SrCaZr$_{2}$O$_{6}$ (P4/mmm, tetragonal)
functional: r²SCAN+rVV10
m$_{e}$*: 0.51 mₑ

PtCo$_{3}$SnS$_{2}$ (R-3m, rhombohedral)
functional: GGA-PBEsol
remark: doubtful
electronic DOS in a window of about ±0.2 eV centered on the Fermi energy: 0.837 states/eV per atom
spin polarization near E$_{F}$: -6.65 %

TaVTe8 (P422), +3.6% biaxial strain in the (110) plane
functional: SevenNet-l3i5 (machine-learned potential)
mean atomic volume: 32.5 A^3/atom

ordered Sn$_{0.25}$Ge$_{0.375}$Si$_{0.375}$ (Cm, monoclinic), ε_[001] = -0.8%, uniaxial
functional: r²SCAN
lattice parameter a: 13.70 Å
b-axis length: 4.086 Å
lattice constant c: 7.078 Å
density: 4.593 g cm⁻³
mean nearest-neighbour (NN) spacing: 2.467 Å
shortest Sn nearest-neighbour distance: 2.559 Å